Calculated properties

Calculations on Al substituting for Si in willemite-II Si3N4 (space group I-43d) (8.33% Al) with WC yield a net spin magnetisation per cell of 1 μB and a maximum spin magnetic moment on a single atom of 0.101 μB. With PBE+D3(BJ), we obtain for a neutral In vacancy (site 1 of 2) in epsilon-InSe (space group P-6m2) (32-atom cell) (remark: doubtful: the moment doesn't fit the electron count, so bands are partly filled on this k-mesh) a net spin magnetisation per cell of 0.555 μB and a maximum spin magnetic moment on a single atom of 0.039 μB. Calculations on Te at the I position (Te(I)) in tetragonal Cs2FI (space group P4/mbm, No. 127) (1 out of 8) with PBEsol yield a net spin magnetisation per cell of 1 μB and a maximum spin magnetic moment on a single atom of 0.614 μB. Calculations on a neutral Cd vacancy (next to 4 S) in HgCd3S3Se (space group P3m1) (32-atom cell) with r2SCAN (remark: doubtful: the moment doesn't fit the electron count, so bands are partly filled on this k-mesh) yield a net spin magnetisation per cell of 1.462 μB and a maximum spin magnetic moment on a single atom of 0.167 μB. With PBE, we obtain for Bi at the Pb position (Bi(Pb)) in monoclinic PbTiO3 (space group Pm, No. 6) (1 out of 6) (remark: doubtful) a net spin magnetisation per cell of 0.335 μB and a maximum spin magnetic moment on a single atom of 0.065 μB. Calculations on Bi at the Ti position (Bi(Ti)) in tausonite (SrTiO3) (1 out of 8) with PBE+U (remark: doubtful) yield a net spin magnetisation per cell of 0.407 μB and a maximum spin magnetic moment on a single atom of 0.087 μB. With PBEsol, we obtain for Eu at the Ga position (Eu(Ga)) in orthorhombic GaN (space group Cmc21, No. 36) (25% Eu-doped, under -1.2% (11-20) epitaxial strain) a net spin magnetisation per cell of 6 μB and a maximum spin magnetic moment on a single atom of 6.054 μB. Calculations on a neutral Cr vacancy in CuCrS2 (space group R3m) (under +3% of biaxial strain in the (0001) plane, 28-atom cell) with PBEsol (remark: doubtful: the moment doesn't fit the electron count, so bands are partly filled on this k-mesh) yield a net spin magnetisation per cell of 15.15 μB and a maximum spin magnetic moment on a single atom of 2.680 μB. Calculations on N at the O position (N(O)) (site 2 of 3) in orthorhombic TiSi3O8 (space group Immm, No. 71) (1 out of 24) with PBEsol+U yield a net spin magnetisation per cell of 1 μB and a maximum spin magnetic moment on a single atom of 0.525 μB. With PBE, we obtain for Pb at the Al position (Pb(Al)) in α-CaAlF5 (space group C2/c, No. 15) (1 out of 4) a net spin magnetisation per cell of 1 μB and a maximum spin magnetic moment on a single atom of 0.166 μB. With PBE, we obtain for a neutral C vacancy (site 7 of 8) in SiC4 (space group R3m) (40-atom cell) (remark: doubtful) a net spin magnetisation per cell of 0.376 μB and a maximum spin magnetic moment on a single atom of 0.125 μB. With PBEsol, we obtain for a neutral native Fe interstitial (Fe(i)) in cubic Sr2FeH6 (space group Fm-3m, No. 225) (supercell size: 36 atoms) (remark: doubtful: the moment doesn't fit the electron count, so bands are partly filled on this k-mesh) a net spin magnetisation per cell of 3.407 μB and a maximum spin magnetic moment on a single atom of 1.805 μB. With PBE+D3(BJ), we obtain for a neutral W monovacancy (V(W)) (next to 6 Se) in hexagonal WSSe (space group P-6m2, No. 187) (supercell size: 24 atoms) (remark: doubtful) a net spin magnetisation per cell of 0.110 μB and a maximum spin magnetic moment on a single atom of 0.010 μB. With PBEsol, we obtain for neutral antisite Nb on the Ti sublattice (Nb(Ti)) (site 1 of 2) in trigonal Ti2NbMoN4 (space group P3m1, No. 156) (supercell size: 32 atoms) (remark: doubtful) a net spin magnetisation per cell of 0.002 μB and a maximum spin magnetic moment on a single atom of 0.000 μB. Calculations on Mn at the Na position (Mn(Na)) in rhombohedral ordered Na0.5Li0.5Ta0.5Nb0.5O3 (space group R3, No. 146) (1 out of 4) with PBE (remark: doubtful: the moment doesn't fit the electron count, so bands are partly filled on this k-mesh) yield a net spin magnetisation per cell of 5.249 μB and a maximum spin magnetic moment on a single atom of 4.055 μB. With LDA, we obtain for a neutral In vacancy (4-fold site) in Ba2In2O5 (space group Ima2) (36-atom cell) (remark: doubtful: the moment doesn't fit the electron count, so bands are partly filled on this k-mesh) a net spin magnetisation per cell of 2.852 μB and a maximum spin magnetic moment on a single atom of 0.611 μB.